Task: estimate the DFT-r2SCAN result for Mn on Mo's site in Mo [Im-3m].
Answer: on-site magnetic moment of the solute 3.4 Bohr magnetons and difference in total spin moment between the defective and perfect supercells, M(defect) − M(perfect) 3.1 Bohr magnetons

Q: What does PBEsol + Boltzmann transport with a constant relaxation time give for SrAu3Ge [P4/nmm] (r2SCAN structure) (remark: the same calculation in r2SCAN missed its lab check on Hall coefficients for a constant mean free path)?
A: The low-field Hall coefficient R0 for H ∥ a at T = 295 K is -1.87 ×10⁻¹⁰ m³/C, the weak-field ordinary Hall constant at 295 K for a c-axis field (positive if hole-like) is -2.32 ×10⁻¹⁰ m³/C and the direction-averaged ordinary low-field Hall coefficient RH at 295 K (negative for electrons) is -2.02 ×10⁻¹⁰ m³/C.

Task: estimate the r²SCAN+rVV10 result for polar orthorhombic (Pca21) Hf0.5Zr0.5O2 with C on 3.12% of the cation sites (stress-free, one quasi-random Zr16Hf15CO64 cell).
Answer: effective coordination number of carbon 3.0, mean bond length around C 1.288 Å, effective coordination number of hafnium 6.7, mean bond length around Hf 2.130 Å, effective coordination number of zirconium 6.7 and mean bond length around Zr 2.142 Å

Task: estimate the ωB97M-V/C-PCM//B3LYP-D4 result for the aqueous cleavage of the Si-H bond of Si-H at a corner of a ten-atom cage cut from silicon and capped with H, as on a (111) face (a cluster model of silicon) by F⁻ (plus 3 explicit H2O, etchant conc. 1 M, proceeding associatively) (remark: this method missed its lab check).
Answer: Gibbs energy ΔG of the post-reactive complex relative to the reactants at infinite separation (25 °C) -10.0 kJ/mol

Q: What does r²SCAN+rVV10 give for the etch step CH3F(g) → CH3 (on 1 Pd) + F (on 3 Pd) (CH3F breaking its C-F bond) on (111)-oriented palladium with a clean surface (surface unit cell of 1.05 nm²) (remark: r2SCAN+rVV10's magnetism here may be an artefact)?
A: The Bader charge of the reacting C atom in the activated complex is 0.08 e and the Bader charge of the reacting F atom in the activated complex is -0.59 e.

Q: What does r²SCAN+rVV10 give for the reaction Ge2H6(g) → GeH3* + GeH3* (dissociative adsorption) at two top atoms that surface each other across a trough (bare Si and bare Si) on otherwise H-saturated Si(110) (surface cell area 1.25 nm²) (remark: not checked against measurements)?
A: The adsorption energy before reaction, E(adsorbed) − E(separated) is -0.31 eV and the reaction energy from separated reactants to product is -2.35 eV.

Task: estimate the r²SCAN+rVV10 + harmonic transition-state theory on rescaled r²SCAN geometries and vibrations result for O migration by the interstitial mechanism in RuSi [Pm-3m] (under 1 bar each of H2O and H2, as if the solution stayed dilute and no compound formed) (remark: not checked against measurements; reaching this path from the most stable site may cost more).
Answer: base-10 logarithm of the permeability in atoms per meter per second at 100 °C -40.3, base-10 logarithm of the permeability in atoms per meter per second at 400 °C -13.2 and base-10 logarithm of the permeability in atoms per meter per second at 800 °C -0.5

Task: estimate the DD-r²SCAN result for a defect pair of an Al substitutional on Zr and a vacant O site in monoclinic ZrO2 (charge-state-specific ground-state geometry) (remark: a doubtful electronic state; its two charges lie on unlike sites or axes; not checked against measurements).
Answer: acceptor level (0/1-) above Ev 5.02 eV, ∂(ε(0/-1) − E_VBM)/∂P -6 meV/GPa and pressure dependence of the (0/-1) level depth below EC, d(EC − ET)/dP 8 meV/GPa

Task: estimate the r²SCAN+rVV10 result for the TaC(100)-supported Mo_5 cluster (bare support) (before reaction with the surface) (remark: this method missed its lab check).
Answer: energy of the heaped or upright form less the flat-lying form -0.16 eV

Q: What does DFT-r2SCAN give for a N interstitial defect in Zr [P6_3/mmc, hexagonal] (energetically preferred site, N with 6 neighboring Zr) (remark: rough, from a coarse k-mesh)?
A: The defect relaxation volume is 4.2 Å^3.

Task: estimate the HSE06 on r²SCAN+rVV10 geometries result for the AbA CaC configuration of single-layer MoSSe atop single-layer WSe2 with the Se face of the Se-Mo-S sandwich in contact (bottom-up stacking notation, uppercase anions, strained into a commensurate 1×1 cell) (remark: not checked against measurements).
Answer: calculated VBM–CBM gap 1.61 eV

Task: estimate the PBE0-D3(BJ)//ωB97X-D3(BJ) result for the gas-phase dissociative ionization e⁻ + AlMe(SMe) → AlMe + SMe⁺ + 2 e⁻ (remark: not checked against measurements).
Answer: Eth (thermochemical, 0 K) 11.56 eV

Q: What does DFT-r2SCAN give for hexagonal Laves phase Al2Hf (crystal structure from r2SCAN)?
A: The areal ballistic conductance for transport normal to the (0001) plane is 0.183 ×10¹⁵ S/m², the areal ballistic conductance for transport normal to the (10-10) plane is 0.185 ×10¹⁵ S/m², the areal ballistic conductance for transport normal to the (11-20) plane is 0.189 ×10¹⁵ S/m² and the areal ballistic conductance for transport normal to the (10-11) plane is 0.191 ×10¹⁵ S/m².

Task: estimate the rev-vdW-DF2 result for Rh(C2H4)Cp adsorbed on Rh(211).
Answer: shortest bond from adsorbate Rh to surface Rh 2.65 Å, minimum bond length from adsorbed-species carbon to surface rhodium 2.17 Å, r_max(Rh–C), adsorbate-internal bonds 2.20 Å and longest carbon-carbon bond length in the adsorbate 1.48 Å

Q: What does DFT-r2SCAN give for a Zn atom (bonded to 4 O; 3.64 Å from the defect) at interstitial H (charge +1; as a hydroxyl; nearest metals Ga at 2.4 Å, Ga at 2.6 Å, In at 2.6 Å, Ga at 2.8 Å and Ga at 2.9 Å) in In-Ga-Zn oxide (amorphous, 1:4:1 metal atomic ratio) (remark: such values missed their lab check; a learned potential made the glass; includes a lasting rearrangement of the glass)?
A: The C_Q(⁶⁷Zn) is 21.5 MHz and the η (EFG) is 0.53.

Q: What does rev-vdW-DF2//r²SCAN+rVV10 give for the ligand transfer F* + SiCl4 → Cl* + SiFCl3, which hands Cl to a top Ga atom (originally bonded to 3 F and 2 O; already with 2 Cl in place of as many F) on fluorinated β-Ga2O3(010) with 11.6 F/nm² (surface unit cell of 1.37 nm²) (remark: r2SCAN+rVV10 missed its lab check on barriers; the surface is metastable, as it has a lower form)?
A: The forward activation barrier starting from the adsorbed reactant is 2.13 eV, the saddle-point energy relative to the separated reactants is 1.64 eV and the effective activation energy Ea,eff (largest uphill climb from any state to a later one, desorption included) is 2.13 eV.